We ran LC-ωPBE-D3(BJ)/SMD//B3LYP-D4 on the aqueous cleavage of the Si-O bond of SiH2(SiH3)-OH (a cluster model of silicon) by acid hydrolysis with H3O⁺ (extra explicit waters: 3, etchant: 1 M, mechanism: associative) (remark: this method missed its lab check; probably too high, as the hydronium must stay beside the bond) and found that its Gibbs free energy of association of the separated reactants into the reactant complex at 25 °C is 29.6 kJ/mol, its free energy of the adduct intermediate relative to the isolated reactants at 25 °C is 50.6 kJ/mol and its ΔG(separated reactants → product complex) at 25 °C is 32.6 kJ/mol.
We ran ωB97M-V/C-PCM//B3LYP-D4 on the aqueous cleavage of the Ti-O bond of Ti(OH)3-OTi(OH)3 (a cluster model of TiO2) by HF2⁻ (6 further explicit waters, etchant at 1 mol/L, a path on which the metal first binds the new group) (remark: this method missed its lab check; includes the metal's uptake of water; the metal may hold too few waters; forms with a further bridge, which can be much lower, were left out) and found that its Gibbs free energy of association of the separated reactants into the reactant complex at 25 °C is -27.0 kJ/mol, its activation free energy from the separated reactants to the first transition state (Ti–F bond formation) at 25 °C is -14.1 kJ/mol, its relative Gibbs energy of intermediate 1 (bond intact, new group other than H2O on the metal center, 25 °C, separated reactants = 0) is -40.1 kJ/mol, its Gibbs free energy of TS2 (Ti–F bond formation) relative to the separated reactants at 25 °C is -19.0 kJ/mol, its free energy of intermediate 2, with the bond unbroken and a new non-aqua ligand on the metal centre, relative to the isolated reactants at 25 °C is -66.1 kJ/mol and its ΔG‡ for Ti-O bond cleavage via TS3 measured from the separated reactants at 25 °C is -25.2 kJ/mol.